First-principles data

Calculations on Al on Zn's site in CdZn4O5 (I-4m2) (site 4e at 0 0 0.39, in the growth that favours it most) with r²SCAN with HSE06 band edges (remark: further charges may be stable) yield an E_form at the VBM (q = 0) of -0.05 eV.